Calculated properties

IrAg3 in Pm-3m by PBEsol → electrical resistivity at 300 K 8.8 uOhm cm
ScZrRuCo in P4mm, biaxially strained by -2.4% in the (100) plane by PET-OMat-S (machine-learned potential) (remark: without LO-TO splitting) → maximum zone-center phonon frequency (no LO-TO splitting) 317 cm⁻¹
Hf2Ti2O in P4/mmm, cell parameters taken from Hf2Zr2O by HSE06 (remark: without LO-TO splitting) → maximum zone-center phonon frequency (no LO-TO splitting) 400 cm⁻¹
LuHfN in P-6m2, on the lattice of ScHfN by r2SCAN → lowest zone-center optical phonon frequency (negative if imaginary) 58.20 cm⁻¹
InGeI2Br in Cm by r2SCAN → average Ge-site bond length (first coordination sphere) 2.917 Å
Cu2Rh3Al5 in P4/mmm by MACE-MPA-0 (machine-learned potential) → atomic volume 13.3 Å3/atom
MoSi2-type Au2Al in I4/mmm, biaxially strained by -0.5% in the (001) plane by HSE12 → atomic volume 16.3 Å3/atom
Hg4BeS4Se in R3m by MACE-MPA-0 (machine-learned potential) → compression modulus 54 GPa
Mn2InGa in P4/mmm, cell parameters taken from Ti2InGa by PBEsol (remark: without LO-TO splitting) → maximum zone-center phonon frequency (no LO-TO splitting) 185 cm⁻¹
RhCu2 in Immm by r2SCAN → E_form 0.09 eV/atom
beryllium peroxide (BeO2) in Pa-3 by r2SCAN → lowest zone-center optical phonon frequency (negative if imaginary) 359.2 cm⁻¹, average lattice thermal conductivity at 300 K 22.09 W/(m·K), average κL at 300 K (isotopically pure) 22.11 W/(m·K)
V2W in I4/mmm by PBEsol → lowest zone-center optical phonon frequency (negative if imaginary) 210.3 cm⁻¹
Rh6ZnGaSn4 in P6/mmm by MACE-MPA-0 (machine-learned potential) → C44 48.90 GPa, Poisson's ratio (Voigt–Reuss–Hill average) 0.303, aggregate compressional wave velocity VP 4.545 km/s, shear sound speed (polycrystalline) 2.417 km/s, Debye temperature (elastic) 299.8 K
cubic magnesium dioxide by AM05 → atomic volume 9.7 Å3/atom
Y4SeS5 in Cm by PBEsol → aggregate compressional wave velocity VP 4.894 km/s, shear sound speed (polycrystalline) 2.877 km/s, Debye temperature (elastic) 322.9 K
aluminium antimonide (AlSb) in P4_2/mnm by HSE06 (remark: doubtful: it includes the strain energy of another functional's geometry) → total energy per atom referenced to the zinc-blende (B3) structure 73.92 meV per atom
ZrZn5 in P2/m by SOGGA → atomic volume 15.2 Å3/atom
Nb3Mo4 in R3m by PBEsol → compression modulus 239 GPa
InAlPBi in P2221 by r2SCAN (remark: without LO-TO splitting) → maximum zone-center phonon frequency (no LO-TO splitting) 362 cm⁻¹
HfPdAgSn in F-43m by HSE06 → C44 64.19 GPa, Poisson's ratio (Voigt–Reuss–Hill average) 0.424
silver aluminum ditelluride (AgAlTe2) in I-42d, +1.6% axial strain along [110] at fixed cross-section by PET-OMAD-S (machine-learned potential) → total energy per atom referenced to zero strain 1.701 meV per atom, stress along the uniaxial loading direction (positive for tension) 1.127 GPa
Sc3Se2S in Immm, -1% strain applied along the [001] axis by BLYP → DOS within ~0.2 eV of EF 0.561 states/eV per atom
RhAuSn2 in P-3m1 by MACE-MPA-0 (machine-learned potential) → lowest zone-center optical phonon frequency (negative if imaginary) 71.22 cm⁻¹
Ni2PbO4 in Fd-3m by HSE06 → Poisson's ratio (Voigt–Reuss–Hill average) 0.364, aggregate compressional wave velocity VP 5.470 km/s, shear sound speed (polycrystalline) 2.531 km/s, Debye temperature (elastic) 374.3 K